Simulation summary

crystal & system & theory & remark & Fermi level position above the Si0.5Ge0.5 VBM where the stable charge state changes between 0 and -1 [eV] \\
\hline
Si dangling bond (backed by two Si and one Ge) with N in place of the Si near the interface of HfO2/SiO2 on Si0.5Ge0.5(001) strained to Si & 0.6 Å into the Si0.5Ge0.5 from interface 1, the upper (001) face of Si0.5Ge0.5 against SiO2 & r2SCAN meta-GGA & one site in one model; the same calculation in HSE06 missed its lab check & 0.39 \\